Simulation summary

pristine W(110), reaction Mo(NtBu)2(NMe2)2 → Mo(NtBu)(NMe2)2* + NtBu* (Mo(NtBu)2(NMe2)2 = bis(tert-butylimido)bis(dimethylamido)molybdenum) at a full inhibitor layer of butanal (bound by butanal → C4H7O* + ½ H2; 4.0 per nm²), less one molecule per cell,, 1.48 nm² cell, gas at 10 Pa; transition-state theory on optB88-vdW//r2SCAN+rVV10 (remark: not checked against measurements; a product has no bond to the surface, and might desorb; an unconfirmed saddle; its electronic state is in doubt; the product can fall back, so it assumes a further step that takes 1 s; with estimated vibrations); lg(r_net / s⁻¹) per site, competing pathways excluded, T = 150 °C -20.4; lg(r_net / s⁻¹) per site, competing pathways excluded, T = 250 °C -19.4; lg(r_net / s⁻¹) per site, competing pathways excluded, T = 350 °C -19.4
a-SiO₂ with a surface OH coverage of 4.1 per nm², reaction [C4H9O3P]H* + HfCp2Me2 → [C4H9O3P]Hf(C5H5)2Me* + CH4 (HfCp2Me2 = bis(cyclopentadienyl)dimethylhafnium) at a full inhibitor layer of butylphosphonic acid (bound by BuPO3H2 + OH* → PC4H10O3* + H2O; 3.4 per nm²), 1.45 nm² cell; r2SCAN+rVV10 (remark: one patch of a glass that a learned potential made; the slab has a lower form); Bader charge on the reacting O atom in the transition state -1.48 e; Bader charge on the reacting H atom in the transition state 0.52 e; Bader charge on the reacting Hf atom in the transition state 2.19 e; Bader charge on the reacting C atom in the transition state -0.53 e
4H-SiC, V_{C}–Si_{C}, 4H polytype, charge +1, spin 1/2, on the quasi-cubic site of C and the quasi-cubic site of C, about C1 symmetry, nucleus: Si with 3 C at 1.85 to 1.89 Å, 3.2 Å from the atom with the most spin; PBEsol on HSE06 geometries; Voronoi atomic spin population ρ 0.142 electrons
NiSi₂ (Fm-3m, #225), Geᵢ; r2SCAN + defect scattering theory (remark: not checked against measurements; the real crystal may never be dilute in its defects); residual resistivity increase per at.% of defects, dilute limit 10.9 μΩ cm per at.%